DFT results

gas-phase reaction ZrCp(OiPr)3 → ZrCpH(OiPr)2 + Me2CO
functional: r2SCAN-D4//PBE0-D3(BJ)
remark: not checked against measurements; the saddle lies below the separated products
activation enthalpy at 298 K (one step): 187.4 kJ/mol

gas-phase reaction AlBr3 + H2S → AlBr2(SH) + HBr
functional: r2SCAN-D4//ωB97M-V
remark: not checked against measurements; the saddle lies below the separated products; the barrier from the reactants' complex may be much higher
activation enthalpy at 298 K (one step, from separated reactants): -1.1 kJ/mol

the gas-phase reaction RhCl3 + SiH4 → RhHCl2 + SiH3Cl
functional: r2SCAN-D4//PBE0-D3(BJ)
remark: not checked against measurements; a ground state's spin is unsure; the reactants first form a complex; the products need a change of spin; a lower saddle may have been missed; oxidative addition wasn't searched
activation enthalpy at 298 K (one step, from separated reactants): -66.9 kJ/mol

gas-phase reaction SiH2(NEt2)2 + NH3 → SiH2(NH2)(NEt2) + HNEt2
functional: CCSD(T)//PBE0-D3(BJ)
remark: not checked against measurements; the barrier from the reactants' complex may be much higher
activation enthalpy at 298 K (one step, from separated reactants): 115.0 kJ/mol

gas-phase reaction BiH2I → BiH + HI
functional: CCSD(T)//ωB97M-V
remark: not checked against measurements; the products need a change of spin
activation enthalpy at 298 K (one step): 137.6 kJ/mol

gas-phase reaction Hf(NMe2)3(NEt2) → Hf(NHEt)(NMe2)3 + C2H4
functional: r2SCAN-D4//PBE0-D3(BJ)
remark: not checked against measurements
activation enthalpy at 298 K (one step): 264.0 kJ/mol

gas-phase reaction Ru(chd)(CO)2 + SiH3NHSiH3 → RuH(N(SiH3)2)(chd)(CO)2, second reactant: a molecular model of an imide bridge; surface modeled: silicon nitride; chd: 1,3-cyclohexadiene
functional: ωB97M-V//ωB97X-D3(BJ)
remark: not checked against measurements; part of the path wasn't followed, so the barrier may be higher
activation enthalpy at 298 K (from separated reactants, singlet path): 51.4 kJ/mol

gas-phase reaction As(OEt)3 + HF → AsF(OEt)2 + EtOH
functional: PBE0-D3(BJ)
remark: not checked against measurements; the barrier from the reactants' complex may be much higher
activation enthalpy at 298 K (one step, from separated reactants): 40.7 kJ/mol
activation entropy at 298 K and 1 bar (one step, from separated reactants): -158 J/(mol K)